First-principles data

Q: What does r2SCAN give for a sheet of InTe (indium monotelluride)?
A: The electron affinity is 3.73 eV.